First-principles data

Crystal; Space group; Case; Method; Result
La2ZrSe5; #62; H_i; r2SCAN, against HSE06's band edges; "donor ionisation energy (E_C − E_D) 0.72 eV; E_A − E_V 0.70 eV; depth of the defect's deepest level from the nearer band edge 0.70 eV"
KZnSb; #187; H_i; r2SCAN+rVV10, against HSE06's band edges; "donor ionisation energy (E_C − E_D) 1.21 eV; H_i acceptor level above the VBM 0.03 eV; depth of the defect's deepest level from the nearer band edge 0.03 eV"